We ran DFT (PBEsol) on rutile TiO2 with 2 Al for Ti and 1 O vacancy in 8 formula units (lowest arrangement found, (110) film clamped to the lattice of MoO2, space group P1, the ideal rutile cell's axes a ≤ b, single domain at 0 K and fixed strain) (remark: the same calculation in r2SCAN+rVV10 missed its lab check; the cell is polar, so this may be a frozen ferroelectric's response; undoped rutile TiO2 comes out much too soft) and found that its isotropic average of the static dielectric tensor is 51.2, its out-of-plane static dielectric constant is 64.6, its static k-value in the a direction is 44.2, its static dielectric constant along b is 48.6 and its c-axis static dielectric constant is 60.9.
We ran DFT (PBEsol) on La-doped polar orthorhombic (Pca2_1) ZrO₂ with La on 6.25% of cation sites, compensating vacancies on 1.56% and uncompensated vacancies on 1.56% of the O sites (σ = 0, single SQS configuration, Zr₃₀La₂O₆₂) (remark: not checked against measurements; the gap is narrow, which makes responses unsure) and found that its average low-frequency dielectric constant at constant strain is 29.5, its mean high-frequency relative permittivity is 6.68, its low-frequency dielectric constant along [100], the long axis, at constant strain is 24.7, its static dielectric constant along b at fixed strain is 31.9 and its static dielectric constant along the polar c axis at fixed strain is 31.9.
When anatase TiO2 with 3 Ga for Ti and 3 Ta for Ti in 8 formula units (one quasi-random cell, stress-free, space group P1, the ideal anatase cell's axes a ≤ b, single domain at 0 K and fixed strain) is calculated with r²SCAN+rVV10 with PBEsol's Born charges and ε∞ (remark: this method missed its lab check), the isotropic average of the static dielectric tensor is 24.4, the static k-value in the a direction is 20.1, the static dielectric constant along b is 37.3 and the c-axis static dielectric constant is 15.9.
When tetragonal (P42/nmc) HfO₂ with uncompensated O vacancies on 6.25% of the O sites (fully relaxed Hf₃₂O₆₀ supercell) is calculated with r²SCAN+rVV10 (remark: this method missed its lab check; the tetragonal cell is distorted, and is tetragonal only on average), the average low-frequency dielectric constant at constant strain is 41.2, the lowest principal low-frequency permittivity at constant strain, electronic plus ionic is 19.2, the intermediate principal component of the static permittivity tensor (clamped) is 43.3 and the highest principal static k value at fixed strain is 61.1.